Calculated properties

formula; space group; functional; remark; result
tetragonal LuCrO4; I4122; DFT-HSE06; -; theoretical electronic band gap 1.9 eV
triclinic Ba2Fe7O18; P-1; r²SCAN+U; -; "average Bader volume of Ba 21.4 Å3; average Bader volume of Fe 6.6 Å3; average Bader volume of O 11.6 Å3"
monoclinic C4H8N2O6U; C2/c; r²SCAN + spin-orbit coupling; -; "spin-orbit-induced spin splitting in the valence band 0.00 meV; valence-band spin-splitting coefficient α 0.00 eV Å; spin-splitting energy ΔE (CB) 0.00 meV; k-linear conduction-band spin-splitting coefficient 0.00 eV Å"
rhombohedral BiMg2InO6; R3; DFT-r2SCAN; -; "electron occupation of the 5p subshell per indium atom 0.7; centre of gravity of the occupied In 5p states with respect to the top of the valence band -2.73 eV; electron occupation of the 2p subshell per oxygen atom 5.1; centre of gravity of the occupied O 2p states with respect to the top of the valence band -1.64 eV"
rhombohedral La2Ir5Ga2; R-3m; DFT-r2SCAN; metallic, and in good metals electrons carry most of the heat; "Pugh's ductility index (B/G) 2.31; longitudinal wave speed cL 4.55 km s⁻¹; sound velocity vT (shear mode) 2.39 km s⁻¹; average speed of sound 2.67 km s⁻¹; Debye temperature θD 303 K; glass limit of κ_lat 0.75 W/m·K"
tetragonal MoPd2Zn; P4/mmm; DFT-r2SCAN; -; "nearest-neighbour Pd–Zn distance 2.64 angstrom; NN Mo–Mo separation 2.77 angstrom"
K2Pa2PuTe6; C2/m; r²SCAN+rVV10; -; "Pa spin moment magnitude (with SOC) 1.11 μ_B; Pu spin moment magnitude (with SOC) 5.03 μ_B; net spin moment with SOC 7.69 μB per formula unit"
Mn2RhS4; P4122; DFT-r2SCAN; -; "average Bader charge of Mn 1.28 e; average Bader charge of Rh 0.65 e; average Bader charge of S -0.80 e"
rhombohedral Y2N; R-3m; r²SCAN+rVV10; -; "elastic tensor component C11 194 GPa; elastic tensor component C12 47.8 GPa; elastic tensor component C13 26.9 GPa; elastic tensor component C33 154 GPa; elastic tensor component C44 8.9 GPa; elastic tensor component C14 -11.4 GPa"
Mg3Ge2O5(OH)4; P31m; r²SCAN+rVV10; -; "average Bader charge of Mg 1.76 e; average Bader charge of Ge 2.48 e; average Bader charge of O -1.40 e; average Bader charge of H 0.59 e"
tetragonal YTiP; P4/nmm; DFT-r2SCAN; -; "G-modulus 70.4 GPa; E-modulus 173 GPa; negative ratio of transverse to axial strain 0.23; crystallographic density Dx 4.90 g/cc; bulk modulus 104 GPa; universal anisotropic index 0.40"
tetragonal BaGa2Te4; I422; r²SCAN+rVV10; -; "main component Vzz of the EFG tensor at Ba 2.74 ×10²¹ V/m²; (Vxx − Vyy)/Vzz at the Ba site 0.00; modulus of the barium nuclear quadrupole coupling e²Qq/h 15.6 MHz; position of the highest-frequency peak in the barium NQR spectrum 7.82 MHz; main component Vzz of the EFG tensor at Ga 0.86 ×10²¹ V/m²; (Vxx − Vyy)/Vzz at the Ga site 0.20"